Simulation summary

| compound | space group | case | theory | remark | result |
|---|---|---|---|---|---|
| Ca-doped wurtzite ZnS with Ca on 8.33% of cation sites | - | stress-free, one quasi-random Zn44Ca4S48 cell, uniform polarization reversal through the layered hexagonal structure | r²SCAN+rVV10 | not checked against measurements | polarization switching barrier 288.6 meV per formula unit; energy of the switched state relative to the initial state, with the dopant sites unchanged -0.2 meV per formula unit; half of the polarisation reversal 2P_s along the c-axis 60.6 μC/cm² |
| Mg-substituted SiGe (F-43m, 1.56% Mg occupancy on the Ge site, 3.7×10²⁰ cm⁻³) | - | ordered alloy, periodic array of neutral dopants, at the undoped r2SCAN lattice, no spin-orbit coupling | r²SCAN | not checked against measurements; its carriers are neither clearly free nor bound | conduction band energy at the L point with respect to the CBM in the pristine host 0.421 eV; shift of the L-point conduction band valley relative to E$_C$ after doping -0.005 eV |
| C | Fd-3m | interstitial C, net spin 1 μB at charge -1 and 0 μB at charge -2, in a metastable form at charge -2 | DD-r²SCAN | one charge would lose its carrier to a band; such values missed their lab check | reorganisation energy λ for q = -1, starting at the q = -2 equilibrium geometry 0.06 eV; S$_{HR}$ in charge state -1, from the geometry of charge state -2 0.58; ħΩ (charge -1, -1/-2 configuration coordinate) 97 meV; reorganisation energy λ for q = -2, starting at the q = -1 equilibrium geometry 0.05 eV; S$_{HR}$ in charge state -2, from the geometry of charge state -1 0.57; ħΩ (charge -2, -1/-2 configuration coordinate) 96 meV |
| amorphous In-Ga oxide (In:Ga = 2:1) | - | O atom (neighbours Ga at 1.88 Å (which has 5 O), In at 2.07 Å (5 O), In at 2.22 Å (6 O); 3.53 Å from the defect) at an O vacancy (charge +2; the missing O was bonded to 2 In and 1 Ga; nearest metals Ga at 2.6 Å, In at 2.6 Å, In at 2.8 Å, In at 3.2 Å and In at 3.4 Å), 1 eV broadening, energy scale calibrated to ZnO's measured peak | LAK with a full core hole on r²SCAN geometries | not checked against measurements; a learned potential made the glass; includes a lasting rearrangement of the glass | O K-edge σ$_{abs}$ at peak 1 of 4 1.05 Mb; cross section at the 2nd of 4 maxima in the O K-edge NEXAFS 0.60 Mb; photoabsorption cross-section σ at the 3rd of 4 O K-edge peaks 0.64 Mb; O K-edge absorption cross section at the 4th of 4 peaks 0.44 Mb |